When Er2(SeO3)3 [P-1] (at 600 K) is calculated with r2SCAN, the phonon thermal conductivity along the a axis is 1.4 W/m-K, the κ<sub>L</sub>,b is 1.0 W/m-K and the lattice thermal conductivity along the c axis is 1.0 W/m-K.

We ran r2SCAN on PtScTaO6 [P42nm] (at 600 K) and found that its phonon thermal conductivity along the a axis is 6.9 W/m-K, its κ<sub>L</sub>,b is 6.9 W/m-K and its lattice thermal conductivity along the c axis is 7.0 W/m-K.

When Th<sub>2</sub>N<sub>2</sub>Se [P-3m1, trigonal] (evaluated at temperature T = 300 K) is calculated with r2SCAN, the phonon thermal conductivity along the a axis is 19 W/m-K, the κ<sub>L</sub>,b is 19 W/m-K and the lattice thermal conductivity along the c axis is 8.0 W/m-K.

We ran r2SCAN+U on NiSeO<sub>4</sub>·H<sub>2</sub>O [C2/c, monoclinic] (evaluated at temperature T = 300 K) and found that its phonon thermal conductivity along the a axis is 5.1 W/m-K, its κ<sub>L</sub>,b is 4.5 W/m-K and its lattice thermal conductivity along the c axis is 3.2 W/m-K.

When Na3Co2SbO6 [C2/m] (at 300 K) is calculated with r2SCAN+U, the κ<sub>L</sub> is 7.4 W/m-K, the phonon thermal conductivity of the isotopically pure crystal is 7.4 W/m-K, the phonon thermal conductivity for a grain size of 100 nm is 5.2 W/m-K, the lattice thermal diffusivity is 2.4 mm²/s, the C<sub>V</sub>/V is 3.02 MJ/(m³ K) and the heat-capacity-weighted anharmonic phonon linewidth as a percentage of frequency is 1.9.

When SrFe2O4 [P21/m] (at 600 K) is calculated with r2SCAN+U, the phonon thermal conductivity along the a axis is 4.2 W/m-K, the κ<sub>L</sub>,b is 3.9 W/m-K and the lattice thermal conductivity along the c axis is 2.9 W/m-K.

We ran r2SCAN on LiZnPS<sub>4</sub> [I-4, tetragonal] (evaluated at temperature T = 300 K) and found that its κ<sub>L</sub> is 5.0 W/m-K, its phonon thermal conductivity of the isotopically pure crystal is 5.1 W/m-K, its phonon thermal conductivity for a grain size of 100 nm is 2.9 W/m-K, its lattice thermal diffusivity is 3.1 mm²/s, its C<sub>V</sub>/V is 1.64 MJ/(m³ K) and its heat-capacity-weighted anharmonic phonon linewidth as a percentage of frequency is 1.9.

When Sr<sub>2</sub>Bi<sub>2</sub>O<sub>2</sub>Se<sub>3</sub> [C2/m, monoclinic] (evaluated at temperature T = 600 K) is calculated with r2SCAN, the κ<sub>L</sub> is 0.79 W/m-K, the phonon thermal conductivity of the isotopically pure crystal is 0.79 W/m-K, the phonon thermal conductivity for a grain size of 100 nm is 0.74 W/m-K, the lattice thermal diffusivity is 0.48 mm²/s, the C<sub>V</sub>/V is 1.64 MJ/(m³ K) and the heat-capacity-weighted anharmonic phonon linewidth as a percentage of frequency is 7.6.

When Ta<sub>2</sub>VO<sub>6</sub> (tantalum vanadium oxide) [P4<sub>2</sub>/mnm, tetragonal] (evaluated at temperature T = 600 K) is calculated with r2SCAN+U, the κ<sub>L</sub> is 4.4 W/m-K, the phonon thermal conductivity of the isotopically pure crystal is 4.4 W/m-K, the phonon thermal conductivity for a grain size of 100 nm is 3.6 W/m-K, the lattice thermal diffusivity is 1.3 mm²/s, the C<sub>V</sub>/V is 3.30 MJ/(m³ K) and the heat-capacity-weighted anharmonic phonon linewidth as a percentage of frequency is 4.7.

When La2MgPdO6 [P21/c] (at 300 K) is calculated with r2SCAN, the κ<sub>L</sub> is 4.7 W/m-K, the phonon thermal conductivity of the isotopically pure crystal is 4.7 W/m-K, the phonon thermal conductivity for a grain size of 100 nm is 3.0 W/m-K, the lattice thermal diffusivity is 1.7 mm²/s, the C<sub>V</sub>/V is 2.67 MJ/(m³ K) and the heat-capacity-weighted anharmonic phonon linewidth as a percentage of frequency is 2.2.

We ran r2SCAN on Y3CuSnS7 [P63] (at 600 K) and found that its κ<sub>L</sub> is 0.73 W/m-K, its phonon thermal conductivity of the isotopically pure crystal is 0.73 W/m-K, its phonon thermal conductivity for a grain size of 100 nm is 0.66 W/m-K, its lattice thermal diffusivity is 0.39 mm²/s, its C<sub>V</sub>/V is 1.89 MJ/(m³ K) and its heat-capacity-weighted anharmonic phonon linewidth as a percentage of frequency is 5.2.

We ran r2SCAN+rVV10 on RbAuCl4 [C2/c] (at 300 K) and found that its phonon thermal conductivity along the a axis is 0.51 W/m-K, its κ<sub>L</sub>,b is 0.44 W/m-K and its lattice thermal conductivity along the c axis is 0.42 W/m-K.

We ran r2SCAN on BaSrCu<sub>2</sub>O<sub>4</sub> (barium strontium copper oxide) [Amm2, orthorhombic] (evaluated at temperature T = 300 K) and found that its phonon thermal conductivity along the a axis is 5.1 W/m-K, its κ<sub>L</sub>,b is 2.7 W/m-K and its lattice thermal conductivity along the c axis is 3.0 W/m-K.

We ran r2SCAN on GeRuS [Pmn21] (at 600 K) and found that its κ<sub>L</sub> is 7.7 W/m-K, its phonon thermal conductivity of the isotopically pure crystal is 7.9 W/m-K, its phonon thermal conductivity for a grain size of 100 nm is 5.0 W/m-K, its lattice thermal diffusivity is 3.1 mm²/s, its C<sub>V</sub>/V is 2.52 MJ/(m³ K) and its heat-capacity-weighted anharmonic phonon linewidth as a percentage of frequency is 1.1.

When MgSi2B12 [Pnma] (at 600 K) is calculated with r2SCAN, the κ<sub>L</sub> is 9.8 W/m-K, the phonon thermal conductivity of the isotopically pure crystal is 10 W/m-K, the phonon thermal conductivity for a grain size of 100 nm is 6.3 W/m-K, the lattice thermal diffusivity is 2.7 mm²/s, the C<sub>V</sub>/V is 3.62 MJ/(m³ K) and the heat-capacity-weighted anharmonic phonon linewidth as a percentage of frequency is 1.5.

When Ba<sub>3</sub>ZnTiWO<sub>9</sub> [P6<sub>3</sub>mc, hexagonal] (evaluated at temperature T = 300 K) is calculated with r2SCAN, the phonon thermal conductivity along the a axis is 2.2 W/m-K, the κ<sub>L</sub>,b is 2.2 W/m-K and the lattice thermal conductivity along the c axis is 2.5 W/m-K.

When KCuS [Pnma] (at 300 K) is calculated with r2SCAN+rVV10, the κ<sub>L</sub> is 1.7 W/m-K, the phonon thermal conductivity of the isotopically pure crystal is 1.7 W/m-K, the phonon thermal conductivity for a grain size of 100 nm is 1.4 W/m-K, the lattice thermal diffusivity is 1.2 mm²/s, the C<sub>V</sub>/V is 1.35 MJ/(m³ K) and the heat-capacity-weighted anharmonic phonon linewidth as a percentage of frequency is 3.9.

We ran r2SCAN+rVV10 on Cs3As2Cl9 [P-3m1] (at 300 K) and found that its κ<sub>L</sub> is 0.52 W/m-K, its phonon thermal conductivity of the isotopically pure crystal is 0.52 W/m-K, its phonon thermal conductivity for a grain size of 100 nm is 0.47 W/m-K, its lattice thermal diffusivity is 0.38 mm²/s, its C<sub>V</sub>/V is 1.35 MJ/(m³ K) and its heat-capacity-weighted anharmonic phonon linewidth as a percentage of frequency is 6.6.

When VB<sub>4</sub>O<sub>7</sub> [Cmcm, orthorhombic] (evaluated at temperature T = 300 K) is calculated with r2SCAN+U, the phonon thermal conductivity along the a axis is 30 W/m-K, the κ<sub>L</sub>,b is 29 W/m-K and the lattice thermal conductivity along the c axis is 34 W/m-K.

We ran r2SCAN on Cu<sub>3</sub>(PO<sub>4</sub>)<sub>2</sub> [P-1, triclinic] (evaluated at temperature T = 600 K) and found that its κ<sub>L</sub> is 2.8 W/m-K, its phonon thermal conductivity of the isotopically pure crystal is 2.8 W/m-K, its phonon thermal conductivity for a grain size of 100 nm is 2.4 W/m-K, its lattice thermal diffusivity is 0.84 mm²/s, its C<sub>V</sub>/V is 3.32 MJ/(m³ K) and its heat-capacity-weighted anharmonic phonon linewidth as a percentage of frequency is 4.4.

We ran r2SCAN on MnCoGe (manganese cobalt germanide) [P3m1, trigonal] (evaluated at temperature T = 600 K) (remark: metallic, and in good metals electrons carry most of the heat; by PBEsol, their part is 15 W/(m K) at 300 K; the lattice part leaves out scattering by electrons, so may be too high) and found that its phonon thermal conductivity along the a axis is 2.3 W/m-K, its κ<sub>L</sub>,b is 2.3 W/m-K and its lattice thermal conductivity along the c axis is 1.1 W/m-K.

We ran r2SCAN on Hf(SeO<sub>3</sub>)<sub>2</sub> [P2<sub>1</sub>/c, monoclinic] (evaluated at temperature T = 300 K) and found that its phonon thermal conductivity along the a axis is 1.5 W/m-K, its κ<sub>L</sub>,b is 1.1 W/m-K and its lattice thermal conductivity along the c axis is 0.85 W/m-K.

When alpha-In(IO<sub>3</sub>)<sub>3</sub> (evaluated at temperature T = 600 K) is calculated with r2SCAN, the κ<sub>L</sub> is 0.71 W/m-K, the phonon thermal conductivity of the isotopically pure crystal is 0.71 W/m-K, the phonon thermal conductivity for a grain size of 100 nm is 0.69 W/m-K, the lattice thermal diffusivity is 0.30 mm²/s, the C<sub>V</sub>/V is 2.34 MJ/(m³ K) and the heat-capacity-weighted anharmonic phonon linewidth as a percentage of frequency is 7.6.

When ScCrTeO<sub>6</sub> [P-31c, trigonal] (evaluated at temperature T = 600 K) is calculated with r2SCAN+U, the κ<sub>L</sub> is 6.5 W/m-K, the phonon thermal conductivity of the isotopically pure crystal is 6.6 W/m-K, the phonon thermal conductivity for a grain size of 100 nm is 4.8 W/m-K, the lattice thermal diffusivity is 1.9 mm²/s, the C<sub>V</sub>/V is 3.37 MJ/(m³ K) and the heat-capacity-weighted anharmonic phonon linewidth as a percentage of frequency is 2.0.